First-principles data

trigonal Ga₇Fe₂N₉ (space group P31m) by r2SCAN+rVV10 -> maximum local magnetic moment 3.41 μ_B, μ_0M_s 0.00 T, energy by which FM order is favored over the best competing order -458 meV per magnetic atom
trigonal MnMg₂PBr₃ (space group P3m1) by r2SCAN+rVV10 -> maximum local magnetic moment 3.71 μ_B, μ_0M_s 0.00 T, energy by which FM order is favored over the best competing order -423 meV per magnetic atom
tetragonal Fe₂AgLiTe₄ (space group I-42m) by r2SCAN+rVV10 -> maximum local magnetic moment 3.44 μ_B, μ_0M_s 0.00 T, energy by which FM order is favored over the best competing order -365.8 meV per magnetic atom
Ca2MnAlO5 (space group Ima2) by DFT (r2SCAN) -> maximum local magnetic moment 3.28 μ_B, μ_0M_s 0.43 T, abs(P(E_F)) 100 %, energy by which FM order is favored over the best competing order 2 meV per magnetic atom
VCo3 (space group Pm-3m) by DFT (r2SCAN) -> maximum local magnetic moment 1.13 μ_B, μ_0M_s 0.50 T, abs(P(E_F)) 93 %
Cu2MgO4 (space group C2/m) by r2SCAN+rVV10 -> maximum local magnetic moment 1.00 μ_B, μ_0M_s 0.00 T, energy by which FM order is favored over the best competing order -10 meV per magnetic atom
hexagonal EuLa₃Sb₂Te₃ (space group P6₃/mcm) by DFT-PBE -> maximum local magnetic moment 6.87 μ_B, μ_0M_s 0.30 T, abs(P(E_F)) 42 %, energy by which FM order is favored over the best competing order 1 meV per magnetic atom
tetragonal AlGaMn (space group I4/mmm) by DFT (r2SCAN) -> maximum local magnetic moment 2.58 μ_B, μ_0M_s 0.00 T, abs(P(E_F)) 0.0 %, energy by which FM order is favored over the best competing order -30.4 meV per magnetic atom
tetragonal NiAgCs₂F₆ (space group I4/mmm) by r2SCAN+U -> maximum local magnetic moment 1.64 μ_B, μ_0M_s 0.07 T, energy by which FM order is favored over the best competing order 1.2 meV per magnetic atom
monoclinic InNi₂NaF₈ (space group C2/m) by r2SCAN+U (remark: the magnetic order is undecided) -> maximum local magnetic moment 1.74 μ_B, μ_0M_s 0.30 T, energy by which FM order is favored over the best competing order 0.0 meV per magnetic atom
tetragonal UPaRaO₆ (space group P4/nmm) by r2SCAN+U (remark: the magnetic order is undecided) -> maximum local magnetic moment 0.89 μ_B, μ_0M_s 0.07 T, energy by which FM order is favored over the best competing order 0.0 meV per magnetic atom
cubic Pd₃EuB (space group Pm-3m) by DFT (r2SCAN) -> maximum local magnetic moment 6.71 μ_B, μ_0M_s 0.00 T, abs(P(E_F)) 0.0 %, energy by which FM order is favored over the best competing order -12 meV per magnetic atom
monoclinic CoFr₂O₃ (space group C2/m) by r2SCAN+U -> maximum local magnetic moment 2.84 μ_B, μ_0M_s 0.00 T, energy by which FM order is favored over the best competing order -75 meV per magnetic atom
tetragonal FeSrO₂F (space group P4/mmm) by DFT (r2SCAN) -> maximum local magnetic moment 3.77 μ_B, μ_0M_s 0.00 T, energy by which FM order is favored over the best competing order -196 meV per magnetic atom
tetragonal TcMnSr₂O₆ (space group I4/mmm) by r2SCAN+U -> maximum local magnetic moment 3.22 μ_B, μ_0M_s 0.19 T, abs(P(E_F)) 93 %, energy by which FM order is favored over the best competing order -156.2 meV per magnetic atom
L10 IrMn (space group P4/mmm) by DFT (r2SCAN) -> maximum local magnetic moment 3.42 μ_B, μ_0M_s 0.00 T, abs(P(E_F)) 0.0 %, energy by which FM order is favored over the best competing order -184.2 meV per magnetic atom